First-principles data

We ran r2SCAN on As migration by the vacancy mechanism in BN in F-43m (path: the lowest for long-range travel, on N's site, paired with a vacancy of N, charge +1) (remark: not checked against measurements) and found that its diffusion barrier at -1.5% volume change under isotropic (hydrostatic) strain is 7.343 eV, its diffusion barrier at +1.5% volume change under isotropic (hydrostatic) strain is 7.061 eV, its migration energy at -2% biaxial strain in the (001) plane for the most favorable orientation is 6.868 eV, its migration energy at +2% biaxial strain in the (001) plane for the most favorable orientation is 6.484 eV, its diffusion barrier for the most favourable orientation under uniaxial [110] loading, strain -1% is 7.222 eV and its diffusion barrier for the most favourable orientation under uniaxial [110] loading, strain +1% is 7.030 eV.
When [Cu(SO₃)(H₂O)]⁻(aq) (linear, singlet, ligand bound by 1 S; ligand, in any protonation state: sulfite) is calculated with ωB97M-V/SMD//B3LYP-D4 with no outer waters, the Cu IAO atomic charge is 0.55 e, the total IAO charge on coordinated SO₃ is -1.64 e, the IAO fragment charge of coordinated H2O is 0.09 e and the intrinsic atomic orbital (IAO) charge of the most positive hydrogen is 0.446 e.
We ran PBEsol on the band of the antisymmetric C-H stretch of CH3 bonded to C (2 modes per cell) at the reacting site after the step O-H* + Si(nPr)(OMe)3 → O-Si(nPr)(OMe)2* + MeOH on amorphous SiO2 with 4.1 OH per nm² (1.5 nm² cell) (remark: one small patch, and a learned potential made the glass; the product may have lower forms) and found that its mean length of the bonds involved in the stretch is 1.104 Å.
When the reaction OH* + BuNH2 → C4H10N* + H2O (BuNH2 = butylamine) on a-Al₂O₃ with a surface OH coverage of 7.2 per nm² (1.11 nm² cell, gas at 10 Pa) is calculated with transition-state theory on optB88-vdW//r²SCAN+rVV10 (remark: r2SCAN+rVV10 missed its lab check on sticking probabilities; one patch of a glass that a learned potential made; the slab has a lower form), the log10 of the net rate per site in s⁻¹ at 150 °C, for this reaction in the absence of competing ones is -6.6, the log10 of the net rate per site in s⁻¹ at 250 °C, for this reaction in the absence of competing ones is -2.4, the log10 of the net rate per site in s⁻¹ at 350 °C, for this reaction in the absence of competing ones is -0.5 and the log10 of the net rate per site in s⁻¹ at 450 °C, for this reaction in the absence of competing ones is -0.4.